Calculated properties

Q: What does harmonic transition-state theory on optB88-vdW//rev-vdW-DF2 give for CH3C(O)CHCHCHCH(a) → CH3C(O)CHCHCHC(a) + H(a) on the Rh(211) facet (remark: the same calculation in rev-vdW-DF2 missed its lab check on barriers)?
A: The log10 of the forward rate constant in s⁻¹ (200 °C) is 10.2, the log10 of the forward rate constant in s⁻¹ (300 °C) is 10.7, the log10 of the forward rate constant in s⁻¹ (400 °C) is 11.1 and the log10 of the backward rate constant in s⁻¹ (300 °C, per site at unit coverages) is 4.5.

Task: estimate the transition-state theory on optB88-vdW//r2SCAN+rVV10 result for dicarbonyl(cyclopentadienyl)(ethyl)ruthenium adsorbed on a full inhibitor layer of acetic acid (bound by AcOH + NH2* → C2H3O2* + NH3; 4.3 per nm²), less one molecule per cell, on amorphous Si3N4 with 4.3 NH2 and 4.3 NH per nm² (1.16 nm² cell, gas at 10 Pa) (remark: not checked against measurements; one patch of a glass that a learned potential made; the slab has a lower form; with estimated vibrations).
Answer: log10 of the equilibrium fractional coverage by the intact molecule, ignoring reactions (250 °C) -5.0

Q: What does CCSD(T)-corrected RPA+rSE//r2SCAN+rVV10 give for SiCl4 adsorbed on α-cristobalite SiO2(101) with 4.9 Si-H per nm² (coverage 0.61 per nm², intact) (remark: not checked against measurements)?
A: The adsorption energy (negative if bound) is -0.30 eV.

Task: estimate the DFT-LDA result for a rutile TiO2 supercell (8 formula units) containing 1 oxygen vacancy and 2 Sc substituting for Ti (film orientation: (001), biaxial strain: 0%, configuration: lowest-energy found, space group: Imm2, axes: ideal rutile (a ≤ b)) (remark: not checked against measurements; undoped rutile TiO2 comes out much too soft; includes local shifts around the defects).
Answer: mean polar displacement of Ti along a 0.048 Å, mean polar displacement of Ti along b 0.048 Å, mean polar displacement of Ti along c 0.000 Å and ionic polarization from formal charges 6.5 μC/cm²

Q: What does r²SCAN give for NiAl (CsCl prototype), Σ3 (111)[1-10] symmetric tilt grain boundary, Ru on Al site (1 solute atom per 0.57 nm²) (remark: not checked against measurements)?
A: The segregation energy from a substitutional site in bulk NiAl (negative if bound) (most stable site) is -0.62 eV.

Q: What does ωB97X-D3(BJ) give for the gas-phase reaction Al(CH3CH(CH3)O)(CH3)2 + SiF(OH)(OSiH3)2 → Al(OSiF(OSiH3)2)(CH3CH(CH3)O)(CH3) + CH4 (second reactant: a molecular model of a silanol beside a fluoride; surface modeled: silica)?
A: The H-C distance (new bond in the second product) is 1.10 Å and the H-C Mayer bond order (new bond in the second product) is 1.00.

Task: estimate the rev-vdW-DF2 result for the dissociation of adsorbed Al(CH3CH(CH2)CH3)2Cl into adsorbed Al(CH3CH(CH2)CH3)2 and Cl on Al-terminated RuAl(100) (remark: this method missed its lab check).
Answer: activation barrier from the adsorbed reactant 0.48 eV and energy of the transition state relative to the gas-phase reactant -1.56 eV

Task: estimate the r²SCAN result for wurtzite GaN alloyed with Y at 16.7% of the cation sites ((0001) film, in-plane biaxial strain +1%, a single quasi-random Ga40Y8N48 configuration) (remark: not checked against measurements).
Answer: electromechanical coupling kt² 6.8 %